tetragonal Co4TaYB4 [P4/mmm, no. 123], neutral B vacancy (5-fold site), 40-atom supercell, referenced to the pure elements by PET-OMat-S (machine-learned potential) -> defect formation energy 2.74 eV
Sc5Si3 [I4/mcm], (101) surface, 11.9 Å film by DFT (r2SCAN) -> mean NN distance 2.716 Å, extent of the slab's atomic coordinates along the surface normal 10.76 Å, shortest interatomic contact 2.618 Å
V4AuSiC2 [P-6m2], neutral Si-on-Au antisite, 32-atom cell, from the pure elements by DFT (r2SCAN) -> defect formation energy -0.11 eV
Co2PtNi2 [R-3m], (10-11) surface, 4.4 Å film by DFT (r2SCAN) -> theoretical band gap 0.00 eV